When rhombohedral LiBS2 (lithium metathioborate) (space group R3m) is calculated with DFT (PBEsol), the electron effective mass is 0.44 mₑ.
When monoclinic Sn3Ge4SeTe6 (space group Cm) is calculated with DFT-LDA (remark: doubtful), the electron effective mass is 0.27 mₑ.
We ran mBJ on tetragonal Sr2ScNbO6 (space group I4/m) (remark: doubtful) and found that its electron effective mass is 1.00 mₑ.
When monoclinic CaZrO3 (calcium zirconium oxide) (space group Cm) (-1.6% biaxial strain in the (010) plane) is calculated with DFT (PBE), the electron effective mass is 1.26 mₑ.